r²SCAN gives an O atom (bonded to 2 In and 2 Ga; 3.29 Å from the defect) at interstitial H (charge -1; as H on metal; nearest metals Ga at 1.8 Å, In at 2.0 Å, Ga at 2.9 Å, In at 2.9 Å and In at 3.0 Å) in amorphous InGaZnO4 (remark: such values missed their lab check; a learned potential made the glass; usually not the lowest form at this charge) a quadrupole coupling C_Q of ¹⁷O of 1.61 MHz and a field-gradient asymmetry η of 0.80.